DFT results

At the r²SCAN+rVV10 level, amorphous 32.9BaO–13.3Bi<sub>2</sub>O<sub>3</sub>–53.8SiO<sub>2</sub> (mol%) (remark: a learned potential made the glass) shows a harmonic heat capacity (100 K) of 0.181 J/(g K), a harmonic heat capacity (150 K) of 0.244 J/(g K), a harmonic heat capacity (200 K) of 0.292 J/(g K), a harmonic heat capacity (250 K) of 0.331 J/(g K), a harmonic heat capacity (300 K) of 0.361 J/(g K) and a harmonic heat capacity (400 K) of 0.405 J/(g K).